{"formula": "Fr2AgIrF6", "sg": "Fm-3m", "xc": "DFT (r2SCAN)", "average Bader charge of Fr [e]": 0.95, "average Bader charge of Ag [e]": 0.84, "average Bader charge of Ir [e]": 1.67, "average Bader charge of F [e]": -0.73}
{"formula": "Sr2Zn", "sg": "C2/m", "xc": "DFT (r2SCAN)", "average Bader charge of Sr [e]": 0.93, "average Bader charge of Zn [e]": -1.85}
{"formula": "monoclinic Bi2CuO3(SO4)", "sg": "C2/c", "xc": "r²SCAN+U", "average Bader charge of Bi [e]": 2.03, "average Bader charge of Cu [e]": 1.22, "average Bader charge of S [e]": 4.04, "average Bader charge of O [e]": -1.33}
{"formula": "triclinic C17H17BrClNO3", "sg": "P-1", "xc": "r²SCAN+rVV10", "average Bader charge of C [e]": 0.19, "average Bader charge of H [e]": 0.11, "average Bader charge of O [e]": -1.19, "average Bader charge of N [e]": -1.24, "average Bader charge of Br [e]": -0.08, "average Bader charge of Cl [e]": -0.28}
{"formula": "tetragonal BaCa19", "sg": "P4/mmm", "xc": "DFT (r2SCAN)", "average Bader charge of Ba [e]": 0.59, "average Bader charge of Ca [e]": -0.03}
{"formula": "Tl2CaFe3F12", "sg": "C2/m", "xc": "r²SCAN+U", "average Bader charge of Tl [e]": 0.91, "average Bader charge of Ca [e]": 1.70, "average Bader charge of Fe [e]": 1.97, "average Bader charge of F [e]": -0.78}
{"formula": "orthorhombic Ba2LaGeSe5", "sg": "Cmc2_1", "xc": "r²SCAN+rVV10", "average Bader charge of Ba [e]": 1.47, "average Bader charge of La [e]": 1.83, "average Bader charge of Ge [e]": 0.76, "average Bader charge of Se [e]": -1.11}
{"formula": "hexagonal Mg5Pd3Ag", "sg": "P6_3/mcm", "xc": "DFT (r2SCAN)", "average Bader charge of Mg [e]": 1.54, "average Bader charge of Pd [e]": -2.28, "average Bader charge of Ag [e]": -0.84}
{"formula": "Zn2AlCr3Se8", "sg": "R-3m", "xc": "DFT (r2SCAN)", "average Bader charge of Zn [e]": 0.84, "average Bader charge of Al [e]": 2.24, "average Bader charge of Cr [e]": 1.29, "average Bader charge of Se [e]": -0.97}
{"formula": "triclinic Pb4Hf2Nb2O13", "sg": "P1", "xc": "DFT (r2SCAN)", "average Bader charge of Pb [e]": 1.38, "average Bader charge of Hf [e]": 2.73, "average Bader charge of Nb [e]": 2.89, "average Bader charge of O [e]": -1.29}
{"formula": "orthorhombic Hf2ZrN", "sg": "Cmmm", "xc": "DFT (r2SCAN)", "average Bader charge of Hf [e]": 0.49, "average Bader charge of Zr [e]": 1.03, "average Bader charge of N [e]": -2.00}
{"formula": "tetragonal BaIr4B4", "sg": "P4_2/n", "xc": "DFT (r2SCAN)", "average Bader charge of Ba [e]": 1.29, "average Bader charge of Ir [e]": -0.48, "average Bader charge of B [e]": 0.16}
{"formula": "trigonal KMnOsO6", "sg": "P312", "xc": "DFT (r2SCAN)", "average Bader charge of K [e]": 0.91, "average Bader charge of Mn [e]": 1.99, "average Bader charge of Os [e]": 2.73, "average Bader charge of O [e]": -0.94}
{"formula": "WO3", "sg": "P-421m", "xc": "DFT (r2SCAN)", "average Bader charge of W [e]": 3.19, "average Bader charge of O [e]": -1.06}
{"formula": "monoclinic Sr3In2(PO4)4", "sg": "P2_1/c", "xc": "DFT (r2SCAN)", "average Bader charge of Sr [e]": 1.70, "average Bader charge of In [e]": 2.12, "average Bader charge of P [e]": 3.87, "average Bader charge of O [e]": -1.55}
{"formula": "Zr4CuGa", "sg": "P4/mcc", "xc": "DFT (r2SCAN)", "average Bader charge of Zr [e]": 0.72, "average Bader charge of Cu [e]": -1.39, "average Bader charge of Ga [e]": -1.49}